Computed values

formula & case & functional & remark & energy at s = 0.08 Å relative to the initial state [meV per 4-atom cell] & energy at s = 0.17 Å relative to the initial state [meV per 4-atom cell] & energy at s = 0.25 Å relative to the initial state [meV per 4-atom cell] & energy at s = 0.34 Å relative to the initial state [meV per 4-atom cell] & energy at s = 0.45 Å relative to the initial state [meV per 4-atom cell] \\
\hline
1L-GeTe in the SnS-type phase & uniform polarization reversal, lattice kept fixed, s = all-atom arc length along the path & r2SCAN+rVV10 & not checked against measurements; the gap closes, so it's sensitive to the k-mesh & 9.8 & 36.7 & 62.8 & 80.4 & 85.5 \\